Calculated properties

MnFe5Ni6 in P4/mmm | PBEsol | density 8.883 g/cm³ | mean distance to the nearest neighbour 2.454 Å | lattice constant a 2.454 Å | lattice constant c 21.30 Å | mean distance from the Fe site to its 12 nearest neighbours 2.475 Å
VNbSe$_{4}$ in #14 | r2SCAN | density 5.963 g/cm³ | mean distance to the nearest neighbour 2.535 Å | lattice constant a 6.643 Å | lattice constant b 6.427 Å | lattice constant c 6.658 Å | β of the conventional cell 115.8 °